With HSE06, we obtain for Ti₂GeO₆ (C2, no. 5) (remark: doubtful: it includes the strain energy of another functional's geometry) an E_mix (ref. GeO₂ and TiO₂, both P3221) of -1.267 meV atom⁻¹.